{"compound": "Ba2CdBi2", "space_group": "Ibam", "method": "r²SCAN+rVV10", "electron occupation of the 6p subshell per bismuth atom": 4.8, "VBM-referenced center of mass of the occupied Bi 6p partial DOS [eV]": -1.55}
{"compound": "cubic zirconium iron boride Zr₃Fe₂₀B₆", "space_group": "Fm3̄m", "method": "r2SCAN", "electron occupation of the 4d subshell per zirconium atom": 3.2, "zirconium 4d band centre (filled states only, Fermi level at zero) [eV]": -2.67, "electron occupation of the 3d subshell per iron atom": 6.7, "iron 3d band centre (filled states only, Fermi level at zero) [eV]": -2.80, "electron occupation of the 2p subshell per boron atom": 3.0, "boron 2p band centre (filled states only, Fermi level at zero) [eV]": -4.17}